r2SCAN+rVV10 with HSE06 band edges predicts that interstitial Mo in MoO3-II (P21/m) (remark: further charges may be stable) has a number of singly occupied orbitals in the +6 charge state of 0.00, a number of singly occupied orbitals in the +5 charge state of 1, a number of singly occupied orbitals in the +4 charge state of 0.00, a number of singly occupied orbitals in the +3 charge state of 1, a number of singly occupied orbitals in the +1 charge state of 1 and a number of singly occupied orbitals in the 0 charge state of 0.00.
r2SCAN meta-GGA gives the (110) surface plane of orthorhombic ferrosoferric oxide (Imma) (a half-occupied layer of Fe termination above Fe2O4) a Δz of surface Fe (positive away from the slab center) of -0.41 Å.
r2SCAN with HSE06 band edges gives P_Si in hexagonal Bi2Si3O9 (P63/m) (growth conditions giving the lowest defect formation energy) a ΔHf (EF = E_VBM + Eg/2) of 0.42 eV.
r2SCAN with HSE06 band edges gives Ga vacancy in defect chalcopyrite ZnGa2S4 (I-4) (site 2b at 0 0 0.5) (remark: further charges may be stable) a trap level Et − Ev (2-/3-) of 2.27 eV and a trap depth Ec − Et (2-/3-) of 1.27 eV.